First-principles data

CaAg4P2 [P42/mnm], neutral Ag-on-Ca antisite, 28-atom cell
functional: r²SCAN
mean radial shift ⟨Δr⟩ of the defect's first neighbours (negative if inward): -0.007 Å
maximum change in position of a host atom: 0.197 Å

NiGaAlO4 [Imma, #74], neutral gallium-on-nickel antisite, 28-atom cell
functional: r²SCAN
remark: not the ground state
mean radial shift ⟨Δr⟩ of the defect's first neighbours (negative if inward): -0.062 Å
maximum change in position of a host atom: 0.068 Å

Ca2Pd3Ag [R-3m], neutral Pd vacancy, 24-atom cell
functional: r²SCAN
mean radial shift ⟨Δr⟩ of the defect's first neighbours (negative if inward): -0.031 Å
maximum change in position of a host atom: 0.081 Å

BiInTe3 [P-1, #2], neutral bismuth vacancy, 30-atom cell
functional: r2SCAN+D3(BJ)
mean radial shift ⟨Δr⟩ of the defect's first neighbours (negative if inward): -0.628 Å
maximum change in position of a host atom: 2.682 Å

Sc2GaAl2N5 [R3m, #160], neutral aluminum vacancy (site 1 of 2), 40-atom cell
functional: r²SCAN
mean radial shift ⟨Δr⟩ of the defect's first neighbours (negative if inward): 0.116 Å
maximum change in position of a host atom: 0.130 Å

ordered Ge1.5Si1.5N4 [P3, #143], neutral nitrogen vacancy (site 6 of 8), 28-atom cell
functional: r²SCAN
mean radial shift ⟨Δr⟩ of the defect's first neighbours (negative if inward): -0.060 Å
maximum change in position of a host atom: 0.060 Å

ordered Ga0.75Al0.25Sb [P-4m2, #115], neutral antimony vacancy (next to 2 Al and 2 Ga), 32-atom cell
functional: r²SCAN
mean radial shift ⟨Δr⟩ of the defect's first neighbours (negative if inward): -0.266 Å
maximum change in position of a host atom: 0.433 Å

TiBiSe2 [P-6m2], neutral Bi vacancy, 36-atom cell
functional: r²SCAN
mean radial shift ⟨Δr⟩ of the defect's first neighbours (negative if inward): -0.017 Å
maximum change in position of a host atom: 0.217 Å

lead squarate [I4_1/amd, #141], neutral carbon vacancy (3-fold site), 36-atom cell
functional: HSE
mean radial shift ⟨Δr⟩ of the defect's first neighbours (negative if inward): -0.439 Å
maximum change in position of a host atom: 0.947 Å

CrCo2Zn2 [I4/mmm], neutral Cr-on-Zn antisite, 25-atom cell
functional: r²SCAN
remark: doubtful
mean radial shift ⟨Δr⟩ of the defect's first neighbours (negative if inward): -0.005 Å
maximum change in position of a host atom: 0.079 Å

BaCu2Al3 [Cmcm, #63], neutral barium vacancy, 24-atom cell
functional: r²SCAN
mean radial shift ⟨Δr⟩ of the defect's first neighbours (negative if inward): -0.033 Å
maximum change in position of a host atom: 0.198 Å

Nb3WMn8 [P3m1, #156], neutral manganese-on-niobium antisite (next to 12 Mn, 3 Nb and 1 W), 36-atom cell
functional: r²SCAN
remark: doubtful
mean radial shift ⟨Δr⟩ of the defect's first neighbours (negative if inward): -0.035 Å
maximum change in position of a host atom: 0.051 Å